| compound | symmetry | method | ωp [eV] | rms band velocity at the Fermi level [×10⁵ m/s] | ρλ [×10⁻¹⁶ Ω m²] | minimum plasma frequency [eV] | largest principal value of ωp [eV] | best-axis ρλ [×10⁻¹⁶ Ω m²] |
|---|---|---|---|---|---|---|---|---|
| Na6CdF12 | R-3 | DFT (r2SCAN) | 0.85 | 1.32 | 92.2 | 0.68 | 0.92 | 79.6 |
| Ga2SnY5 | I4/mcm | DFT (r2SCAN) | 1.69 | 2.22 | 41.6 | 1.67 | 1.72 | 39.6 |
| As4CuGe3 | Pmn2_1 | DFT (r2SCAN) | 3.37 | 7.63 | 34.5 | 1.20 | 5.53 | 13.4 |
| Ta2P5 | Pnma | DFT (r2SCAN) | 2.48 | 2.83 | 25.5 | 2.21 | 2.62 | 22.1 |
| Mg4ZrAg | P4/mmm | DFT (r2SCAN) | 4.54 | 6.01 | 15.1 | 2.80 | 5.19 | 11.5 |
| Nb4P3 | Cmcm | DFT (r2SCAN) | 2.51 | 3.00 | 25.1 | 2.24 | 2.86 | 20.8 |
| La2Au3Ga6 | P-62m | DFT (r2SCAN) | 3.24 | 4.11 | 23.1 | 2.87 | 3.87 | 14.5 |
| HfMoNb | Amm2 | DFT (r2SCAN) | 3.93 | 3.51 | 12.1 | 2.26 | 4.62 | 8.83 |
| Ba2Ga3SnZn4 | P-4m2 | DFT (r2SCAN) | 4.93 | 7.23 | 15.2 | 3.68 | 5.46 | 12.3 |
| NbW8 | I4/mmm | DFT (r2SCAN) | 6.64 | 8.66 | 10.2 | 6.50 | 6.92 | 9.27 |
| B4CrSm | Pbam | DFT (r2SCAN) | 0.94 | 2.72 | 156 | 0.78 | 1.10 | 119 |
| CoCuScSi2 | I-4m2 | DFT (r2SCAN) | 4.34 | 5.81 | 16.5 | 3.99 | 4.96 | 12.9 |